Q: What does r²SCAN give for an H atom (neighbours In at 1.97 Å (which has 5 O), In at 2.07 Å (4 O), In at 2.24 Å (3 O); nearest O at 2.53 and 2.64 Å) at an O vacancy holding one H (charge -1; as H on metal; the missing O was bonded to 3 In; nearest metals In at 1.7 Å, In at 2.3 Å, In at 2.5 Å, In at 3.0 Å and In at 3.0 Å) in amorphous In-Zn oxide (In:Zn = 2:1) (remark: such values missed their lab check, which had only other elements; a learned potential made the glass; the structure isn't a minimum in HSE06; it may ionize in a larger cell; metals trap two of the electrons, and in HSE06 such forms are almost never as stable as charge +1; the sign means little, as η is near 1)?
A: The C_Q (e²qQ/h) of ²H is 0.026 MHz and the electric-field-gradient (EFG) asymmetry η is 0.95.

Q: What does HSE06 on r2SCAN geometries give for an H atom (neighbours In at 1.87 Å (which has 4 O), Zn at 1.93 Å (4 O); nearest O at 2.61 and 2.73 Å) at an O vacancy holding two H (charge 0; as two H on metals; the missing O was bonded to 2 In and 2 Zn; nearest metals In at 2.1 Å, Zn at 2.2 Å, Zn at 2.4 Å, In at 2.8 Å and Zn at 3.0 Å) in amorphous oxide of In and Zn in the atomic ratio 1:2 (remark: such values missed their lab check, which had only other elements; a learned potential made the glass; includes a lasting rearrangement of the glass)?
A: The C_Q (e²qQ/h) of ²H is 0.048 MHz and the electric-field-gradient (EFG) asymmetry η is 0.10.

Q: What does HSE06 on r2SCAN geometries give for an H atom (neighbours Ga at 1.55 Å (which has 3 O), In at 2.03 Å (5 O); nearest O at 2.52 and 2.58 Å; H at 2.03 Å) at an O vacancy holding two H (charge 0; as two H on metals; the missing O was bonded to 1 In, 2 Ga and 1 Zn; nearest metals Ga at 2.0 Å, Ga at 2.2 Å, In at 2.3 Å, Zn at 2.8 Å and Ga at 3.4 Å) in amorphous In-Ga-Zn oxide (In:Ga:Zn = 2:3:1) (remark: such values missed their lab check, which had only other elements; a learned potential made the glass)?
A: The C_Q (e²qQ/h) of ²H is 0.090 MHz and the electric-field-gradient (EFG) asymmetry η is 0.19.

Task: estimate the LAK on r2SCAN geometries result for an H atom (of a hydroxyl; nearest O at 1.019 and 1.57 Å; its O has Ga at 1.96 Å (which has 5 O), Ga at 1.98 Å (3 O), In at 2.42 Å (5 O)) at interstitial H (charge -1; as a hydroxyl; nearest metals Ga at 2.3 Å, In at 2.5 Å, Ga at 2.5 Å, In at 2.6 Å and In at 2.9 Å) in a-InGaZnO (In:Ga:Zn = 3:2:1) (remark: such values missed their lab check, which had only other elements; a learned potential made the glass; metals trap two of the electrons, and in HSE06 such forms are almost never as stable as charge +1; includes a lasting rearrangement of the glass).
Answer: C_Q (e²qQ/h) of ²H 0.143 MHz and electric-field-gradient (EFG) asymmetry η 0.11

Q: What does LAK on r2SCAN geometries give for an H atom (neighbours Zn at 1.76 Å (which has 3 O), In at 1.84 Å (4 O); nearest O at 2.79 and 2.80 Å) at an O vacancy holding one H (charge +1; as H on metal; the missing O was bonded to 2 In and 2 Zn; nearest metals Zn at 1.8 Å, In at 2.0 Å, In at 2.5 Å, Zn at 2.7 Å and In at 3.5 Å) in a-InGaZnO (In:Ga:Zn = 2:1:3) (remark: such values missed their lab check, which had only other elements; a learned potential made the glass)?
A: The C_Q (e²qQ/h) of ²H is 0.076 MHz and the electric-field-gradient (EFG) asymmetry η is 0.01.

Q: What does LAK on r2SCAN geometries give for an H atom (of a hydroxyl; nearest O at 0.972 and 2.20 Å; its O has Ga at 1.87 Å (which has 4 O), Ga at 2.19 Å (5 O)) at interstitial H (charge +1; as a hydroxyl; nearest metals Ga at 2.3 Å, Ga at 2.8 Å, Ga at 2.9 Å, Zn at 2.9 Å and Ga at 3.1 Å) in amorphous oxide of Ga and Zn in the atomic ratio 5:1 (remark: such values missed their lab check, which had only other elements; a learned potential made the glass)?
A: The C_Q (e²qQ/h) of ²H is 0.280 MHz and the electric-field-gradient (EFG) asymmetry η is 0.06.